Ir8Pd3Hg4Ga3Al6 in Pmm2 was studied in r²SCAN, where its energy of formation equals -0.68 eV per atom.
Within r²SCAN, BaAl2As2 in P63/mmc is found to have an energy of formation of -0.78 eV per atom.
triclinic NbNaO$_3$ in P-1 was studied in r2SCAN, for its lowest face, where its surface energy equals 0.28 J/m² and its ionisation energy of the face equals 5.98 eV.
orthorhombic In$_2$BiLaO$_6$ in Pmn2$_1$ was studied in evGW0 from r2SCAN, where its least direct gap by evGW0 equals 4.47 eV.
tetragonal Ni$_2$Na$_2$N in P4/mmm was studied in r²SCAN, where its density equals 4.44 g/cm³, its energy above competing phases equals 230 meV/atom, its cohesive energy equals 3.16 eV/atom and its states at Fermi level equals 0.42 per eV per atom.
Within r2SCAN+rVV10, triclinic SrBa$_3$C$_6$ in P1 is found to have a shear modulus of 25 GPa and a Young's modulus of 64 GPa.
monoclinic Al$_5$LiSb$_4$Te$_2$ in C2 was studied in r2SCAN+rVV10, where its energy above competing phases equals 38 meV/atom.
Within r2SCAN+rVV10, the orthorhombic W$_5$Hf$_3$Se$_{10}$Cl$_6$F$_6$(100) surface in Amm2 is found to have a surface energy of 0.09 J/m².
Co15Ni2Sn in P4/mmm was studied in r²SCAN, where its energy of formation equals 0.01 eV per atom.
Within r²SCAN, the (11-2) surface of LiCu5Mg3Zn4Al4Se16 in P1 is found to have a surface energy of 0.49 J/m².
tetragonal URb$_2$O$_4$ in I4/mmm was studied in r²SCAN, where its net moment equals 0.00 μB per atom.
Li4RhTa7O22 in C2 was studied in r2SCANh, where its volume equals 11.8 Å³ per atom.
Within GGA-PBEsol, hexagonal Ti$_3$C$_2$As in P6$_3$/mmc is found to have a shear modulus of 93 GPa and a Young's modulus of 242 GPa.
Within r2SCAN+rVV10, cubic Zr$_2$La$_2$O$_7$ in Fd-3m is found to have a net moment of 0.00 μB per atom.
triclinic V$_2$K$_3$AsO$_8$ in P1 was studied in r²SCAN, where its density equals 3.07 g/cm³, its energy above competing phases equals 40 meV/atom and its cohesive energy equals 4.93 eV/atom.
GdPaZr6O16 in P1 was studied in r²SCAN, where its volume equals 12.4 Å³ per atom.
Within r2SCAN+rVV10, cubic PbSr$_3$Se$_3$S in Pm-3m is found to have a density of 5.24 g/cm³, an energy above competing phases of 7 meV/atom and a cohesive energy of 4.49 eV/atom.
Within r2SCAN+rVV10, orthorhombic CsSb in P2$_1$2$_1$2$_1$ is found to have a density of 4.56 g/cm³, an energy above competing phases of -36 meV/atom and a cohesive energy of 2.40 eV/atom. In the lab, it shows a density of 4.58 g/cm³ (X-ray).
Within r²SCAN, the tetragonal Zn$_{11}$Sr(310) surface in I4$_1$/amd is found to have a surface energy of 1.06 J/m².
Within r2SCAN+U, monoclinic Mo$_8$IrSc$_7$O$_{32}$ in C2/m is found to have a net moment of 0.00 μB per atom.
trigonal TaZrAlO$_6$ in P321 was studied in r²SCAN, where its volume equals 10.8 Å³ per atom.
Within r2SCAN+rVV10, hexagonal AcI$_3$ in P-6 is found to have a bulk modulus of 12 GPa.
The (011) surface of LiMgGaP2 in Fdd2 was studied in r²SCAN, where its surface energy equals 0.70 J/m².
the rhombohedral SrSiB$_2$O$_6$(10-14) surface in R-3 was studied in r2SCAN+rVV10, where its semilocal ionisation energy equals 7.30 eV and its semilocal electron affinity equals 0.96 eV.